NiZn13 (C2/m), (110) surface plane, d_slab = 12.0 Å by r2SCAN -> work function 4.55 eV
Hf4RuRh3 (I4/mmm), (100) surface plane, d_slab = 4.5 Å by HISS -> work function 3.99 eV
TaMoO4 (I41md), (110) surface plane, d_slab = 4.9 Å by r2SCAN+D3(BJ)-ATM -> work function 5.45 eV
TiAuZn2 (F-43m), (110) surface plane, d_slab = 4.4 Å by LDA -> work function 4.68 eV
TaNi5 (Cmmm), (100) surface, 3.6 Å film by PBEsol -> work function 4.78 eV
Ag4Zn2Ga5 (C2/m), (110) surface plane, d_slab = 8.7 Å by LDA -> work function 4.50 eV
Hf4NbC2N3 (Cm), (010) surface plane, d_slab = 9.0 Å by r2SCAN+D3(BJ) -> work function 2.51 eV
Fe6Co2N, (101)-oriented film, slab thickness of about 8 Å, surface indexed in the ordered cell by r2SCAN -> work function 4.76 eV
Ca3Ni4In4, (001)-oriented film, thickness: approx. 8 Å, indexing: ordered cell, substitution: Tl for outermost In by SG4 -> work function 3.94 eV
V10Co (C2/m), (001) surface plane, d_slab = 11.1 Å by r2SCAN -> work function 3.96 eV
Mo2C (Pnnm), (010) surface, 10.4 Å film by optB88-vdW -> work function 3.34 eV [experiment: Mo2C (phase not stated): work function 4.74 eV]
SrRhSn (P4/nmm), (100) surface plane, d_slab = 9.0 Å by WC -> work function 3.12 eV